am-InGaZnO₄, O atom (bonded to 1 In, 1 Ga and 1 Zn at 1.80 to 2.10 Å), quenched structure 3, no defects; LAK on r2SCAN geometries (remark: such values missed their lab check; a learned potential made the glass); ¹⁷O quadrupolar coupling constant C_Q: 5.11 MHz